{"compound": "Rb₂AuH₃", "space_group": "C2/c", "method": "r²SCAN shifted to the HSE06 gap", "refractive index n for 589 nm light polarised nearly normal to the b–c plane": 1.94, "refractive index n for 589 nm light polarised at 3° to the c axis": 2.03, "refractive index along the b axis at 589 nm": 2.31}
{"compound": "Na2LiAlAs2", "space_group": "Ibam", "method": "DFT-r2SCAN", "V/N [Å3/atom]": 20.7}
{"compound": "Fr₂RbF₃", "space_group": "Immm", "method": "DFT-r2SCAN", "Rb 4p PDOS per atom integrated over occupied states": 6.0, "occupied Rb 4p band centre relative to the VBM [eV]": -7.98, "F 2p PDOS per atom integrated over occupied states": 5.8, "occupied F 2p band centre relative to the VBM [eV]": -0.61}
{"compound": "Na4InIr3S8", "space_group": "R-3m", "method": "r²SCAN shifted to the HSE06 gap", "long-wavelength index of refraction": 2.67, "electronic part of the relative permittivity (ε_el)": 7.11, "refractive index at a wavelength of 589 nm": 2.90, "static electronic birefringence": 0.390, "optical birefringence at 589 nm": 0.482, "direct absorption onset at α = 1 μm⁻¹ [eV]": 2.47}
{"compound": "V₂B₃", "space_group": "Cmcm", "method": "DFT-r2SCAN", "mean atoms-in-molecules (AIM) charge on V [e]": 1.20, "mean atoms-in-molecules (AIM) charge on B [e]": -0.80}
{"compound": "TaCrB₃", "space_group": "Cmcm", "method": "DFT-r2SCAN", "Ta 5d PDOS at E_F (states/eV/Ta atom)": 0.43, "Cr 3d PDOS at E_F (states/eV/Cr atom)": 1.16, "B 2p PDOS at E_F (states/eV/B atom)": 0.079}
{"compound": "Li5ReO6", "space_group": "C2/m", "method": "DFT-r2SCAN", "bulk modulus B [GPa]": 94}
{"compound": "Sr₈BiSb₅", "space_group": "I-4", "method": "r²SCAN+rVV10", "formation energy per atom [eV atom⁻¹]": -1.21}